Computed values

| formula | space group | case | method | remark | result |
|---|---|---|---|---|---|
| amorphous In-Ga mixed oxide with a molar In-to-Ga ratio of 1:2 | - | In atom (with a share of the trapped electrons; neighbours O at 2.08, 2.23, 2.41 and 2.51 Å; nearest metal Ga at 2.69 Å; 1.58 Å from the defect) at an O vacancy holding one H (charge -1; as H on metal; the missing O was bonded to 1 In and 2 Ga; nearest metals Ga at 1.5 Å, In at 1.6 Å, Ga at 2.3 Å, Ga at 3.3 Å and In at 3.4 Å) | r2SCAN meta-GGA | such values missed their lab check, which had only other elements; a learned potential made the glass; metals trap two of the electrons, and in HSE06 such forms are almost never as stable as charge +1; the sign means little, as η is near 1 | ¹¹⁵In NMR quadrupolar coupling parameter C_Q 320 MHz; quadrupolar asymmetry parameter η<sub>Q</sub> 0.95 |
| reaction Ir(C2H4)2Cp(g) + 5/6 chd(g) → Ir(s) + 25/18 C6H6(g) + 17/6 C2H4(g) | - | chd: 1,3-cyclohexadiene | CCSD(T) with measured sublimation enthalpies | - | Δ<sub>r</sub>H(298 K) -0.37 eV |
| HCOOH* → HCO* + OH* over Ru(10-15) precovered with acetylacetonate at 1.8 nm⁻² | - | 1.69 nm² cell, acac: acetylacetonate | r2SCAN+rVV10//rev-vdW-DF2 | not checked against measurements | ΔE<sub>r</sub> (each adsorbed species calculated separately) -0.97 eV |
| amorphous In-Zn oxide (In:Zn = 1:2) | - | O atom (bonded to 1 In and 3 Zn; 3.79 Å from the defect) at interstitial H (charge -1; as a hydroxyl; nearest metals Zn at 2.3 Å, Zn at 2.5 Å, In at 2.6 Å, In at 2.6 Å and In at 2.8 Å) | LAK on r2SCAN geometries | such values missed their lab check; a learned potential made the glass; it may ionize in a larger cell; metals trap two of the electrons, and in HSE06 such forms are almost never as stable as charge +1; includes a lasting rearrangement of the glass | nuclear quadrupole coupling constant C_Q of ¹⁷O -1.25 MHz |
| rs-AlN with 8.33 cation% Sr and 8.33 cation% Ti | - | no applied stress, one SQS realization with cell contents Al<sub>40</sub>Sr<sub>4</sub>Ti<sub>4</sub>N<sub>48</sub> | DFT (PBEsol) | not checked against measurements | a 4.191 Å |
| aluminum nitride | P6<sub>3</sub>mc | cleavage along a (10-10) plane doped with Se at N sites, wurtzite, 1.62 Se atoms/nm² (1 per 4 primitive surface cells), charge-neutral supercell, cleavage across an interlayer spacing of 1.79 Å, both faces terminated by Al and N, Se in the bulk before cleavage | r2SCAN meta-GGA | - | Bader charge on Se -1.63 e; shortest Se-Al interatomic distance 2.278 Å; local magnetic moment on Se 0.00 μ_B; elongation along the sheet normal 0.15 Å |
| the reactant complex of the gas-phase protolysis NbI5 + H2O2 → Nb(OOH)I4 + HI | - | singlet | PBE0-D3(BJ)//ωB97X-D3(BJ) | not checked against measurements | H<sub>rel</sub> (298 K, separated reactants as zero) -52.4 kJ/mol |
| rutile (titanium dioxide) | - | titanium monovacancy, M<sub>tot</sub> = 2 μ_B at q = 0, M<sub>tot</sub> = 1 μ_B at q = -1 | HISS + one-dimensional multiphonon theory with HSE06 coupling | one charge is never the lowest (negative U); one vibration describes it poorly; depends on the cell's size; the host also self-traps holes; other routes probably dominate; such values missed their lab check badly, and real capture can be far faster | direct nonradiative multiphonon hole capture cross section at room temperature, initial charge state -1 1e-14 cm² |
| gaseous MoCl5(NCO) | - | name: pentachloro(isocyanato)molybdenum | binary-encounter-Bethe (BEB) theory on Hartree-Fock orbitals with an ωB97M-V threshold | not checked against measurements | electron-impact TICS at 12 eV 0.128 Å²; electron-impact TICS at 15 eV 1.91 Å² |
| gaseous TeH(NEt2) | - | name: (diethylamido)hydridotellurium | ωB97X-D3(BJ) | - | vibrational zero-point energy 3.991 eV |
| AlH(CH<sub>3</sub>)<sub>2</sub>* → AlH(CH<sub>3</sub>)* + CH<sub>3</sub>* on Al-terminated RuAl(100) with 6.5 CH<sub>3</sub> nm⁻² preadsorbed | - | 1.07 nm² surface supercell | harmonic transition-state theory on optB88-vdW//rev-vdW-DF2 | the same calculation in rev-vdW-DF2 missed its lab check on clean surfaces' barriers; the layer rearranges into a higher form than its reference, and a lower one may exist | decadic logarithm of the forward rate coefficient in s⁻¹ at 200 °C 2.7; decadic logarithm of the forward rate coefficient in s⁻¹ at 300 °C 4.6; decadic logarithm of the forward rate coefficient in s⁻¹ at 400 °C 5.9; log10 of the reverse rate constant in s⁻¹ at 300 °C, per site at unit coverages 8.0; log10 of the reactive sticking coefficient at 300 °C, neglecting site blocking by the layer -5.5 |
| Si<sub>3</sub>H<sub>8</sub> on Si-terminated NiSi<sub>2</sub>(111) with 8.7 Cl atoms per nm² preadsorbed | - | 1.15 nm² surface supercell | RPBE//rev-vdW-DF2 | the same calculation in rev-vdW-DF2 missed its lab check on clean surfaces; the surface itself rearranges | adsorption energy E<sub>ads</sub> (negative = bound) 0.22 eV; coverage-induced change in adsorption energy from the clean surface (positive if weaker) -0.08 eV |
| Nb<sub>4</sub>N<sub>3</sub> | I4/mmm | diffusion of interstitial chlorine, via kick-out of N by Cl, along the fastest direction [001], p(HCl) = p(H<sub>2</sub>) = 1 bar, assuming a dilute solution and no compound formation | r2SCAN+rVV10 + harmonic transition-state theory on rescaled r2SCAN geometries and vibrations | not checked against measurements; the small cell strains the saddle, raising its energy; a lower path may have been missed | log₁₀ of the permeability Φ (atoms m⁻¹ s⁻¹) at 100 °C -84.0; log₁₀ of the permeability Φ (atoms m⁻¹ s⁻¹) at 400 °C -38.8; log₁₀ of the permeability Φ (atoms m⁻¹ s⁻¹) at 800 °C -17.8 |
| GaN in the flat-layer P6_3/mmc-type hexagonal structure (planarity imposed), 16.7% of cation sites occupied by Sb | - | no applied stress, one SQS realization with cell contents Ga<sub>40</sub>Sb<sub>8</sub>N<sub>48</sub> | r2SCAN+rVV10 | - | average volume per cation 25.26 Å³; lattice parameter ratio c/a 1.648 |
| amorphous InGaZnO<sub>4</sub> with a surface OH density of 6.9 nm⁻² | - | band of the O-H stretch of hydrogen-bonded OH bonded to Ga and In (one mode per cell) at the reacting site before the step O-MoO2Cl* + H2O → O-MoO2(OH)* + HCl (earlier: MoO2Cl2 binds at O-H and loses Cl as HCl), 1.2 nm² supercell | DFT (PBEsol) | one small patch, and a learned potential made the glass | mean bond distance of the stretching bonds 1.003 Å |
| Ga<sub>2</sub>O<sub>3</sub> (amorphous) | - | Ga atom (bonded to 6 O at 1.94 to 2.10 Å), quenched structure 6, no defects | HSE06 on r2SCAN geometries | such values missed their lab check; a learned potential made the glass | NQCC C_Q for Ga-71 -8.3 MHz |
| SiH<sub>2</sub>Cl<sub>2</sub> on pristine cubic (zinc-blende) ZnS(110) | - | associative (non-dissociative) adsorption at 0.82 nm⁻² | r2SCAN+rVV10 | - | shortest Cl-Zn bond length between adsorbate and surface 2.79 Å; largest Δr(Si–Cl) upon adsorption 0.018 Å; largest Δr(Si–H) upon adsorption -0.006 Å |
| atomic H adsorbed on Al/Ir-terminated IrAl(110) precovered with 7.8 CH<sub>3</sub> per nm² | - | 1.02 nm² surface supercell | RPBE//rev-vdW-DF2 | the same calculation in rev-vdW-DF2 missed its lab check on clean surfaces | formation energy referenced to gas-phase H<sub>2</sub> -0.22 eV; coverage-induced change in adsorption energy from the clean surface (positive if weaker) 0.30 eV |
| Al<sub>2</sub>O<sub>3</sub> film on a cation-terminated (001) In<sub>0.5</sub>Ga<sub>0.5</sub>As substrate | - | Ga dangling bond (backed by two As and one O) with Si in place of the Ga (charge 0; 0.2 Å into the In0.5Ga0.5As from the interface; nearest its centre are Si at 0.0 Å, O at 1.7 Å and As at 2.5 Å) in a stack | PBEsol on HSE06 geometries | atoms' shifts narrowly missed their lab check; one small model of the interface; the alloy is an ordered stand-in | initial-state O 1s BE with the defect minus that without it, for one atom 4.3 Å from the defect center 0.03 eV; initial-state Al 2p BE with the defect minus that without it, for one atom 4.3 Å from the defect center 0.08 eV; initial-state In 3d BE with the defect minus that without it, for one atom 4.4 Å from the defect center 0.01 eV |
| clean Ge(001) 2×1 | - | reaction P (second layer) + Ge (top layer) → P (top layer) + Ge (second layer) (direct exchange between the top two layers; the two bonded atoms swap places directly, with no adatom or vacancy to help), surface cell area 2.56 nm² | transition-state theory on rev-vdW-DF2//r2SCAN+rVV10 | not checked against measurements; its electronic state is in doubt; the reference surface relaxed to a lower form | base-10 logarithm of the barrier-crossing rate constant in s⁻¹ at 300 °C 1.9; base-10 logarithm of the barrier-crossing rate constant in s⁻¹ at 400 °C 3.6; base-10 logarithm of the barrier-crossing rate constant in s⁻¹ at 500 °C 4.9 |
| amorphous In-Ga-Zn oxide (In:Ga:Zn = 3:2:1) | - | Ga atom (bonded to 4 O; 3.73 Å from the defect) at an O vacancy (charge +2; the missing O was bonded to 1 In and 2 Ga; nearest metals Ga at 1.9 Å, Ga at 2.1 Å, In at 2.1 Å, In at 3.3 Å and Ga at 3.5 Å) | r2SCAN meta-GGA | such values missed their lab check; a learned potential made the glass; includes a lasting rearrangement of the glass | NQCC C_Q for Ga-71 -33.4 MHz; quadrupolar asymmetry parameter η<sub>Q</sub> 0.29 |
| niobium monocarbide | Fm-3m | under uniaxial tension along [111], all other stress components relaxed | r2SCAN meta-GGA | past the first instability in r2SCAN | true tensile stress σ at ε = 27.5% 79.5 GPa; true tensile stress σ at ε = 30% 80.6 GPa; true tensile stress σ at ε = 32.5% 80.8 GPa; true tensile stress σ at ε = 35% 80.4 GPa; true tensile stress σ at ε = 37.5% 79.2 GPa; true tensile stress σ at ε = 40% 75.7 GPa |
| rearranged amorphous SiO<sub>2</sub> with free OH groups after adsorption of 2.8 HCl/nm² | - | reaction HCl(g) → HCl(surface, split or whole), surface unit cell of 1.45 nm² | r2SCAN+rVV10 | not checked against measurements; a rebuilt layer, which a real surface needn't reach; its edge-sharing tetrahedra may be unusually reactive; one patch of a glass that a learned potential made | integral reaction energy at this coverage, averaged from zero coverage -1.28 eV; mean ΔE<sub>rxn</sub> from 1.4 nm⁻² up to this coverage -0.69 eV |
| titanium disilicide | Cmcm | solute Pt atoms, Δμ<sub>i</sub> ≤ 0 and vacancy E<sub>f</sub> ≥ 0 as the only bounds on the rich limits, no limits from other compounds | RPBE on r2SCAN geometries | the same calculation in r2SCAN missed its lab check | activation energy for Ti-vacancy-mediated diffusion at equilibrium under Ti-rich conditions, referenced to the most stable site 9.69 eV; activation energy for Si-vacancy-mediated diffusion at equilibrium under Ti-rich conditions, referenced to the most stable site 1.46 eV; activation energy for Ti-vacancy-mediated diffusion at equilibrium under Si-rich conditions, referenced to the most stable site 6.24 eV; activation energy for Si-vacancy-mediated diffusion at equilibrium under Si-rich conditions, referenced to the most stable site 2.15 eV |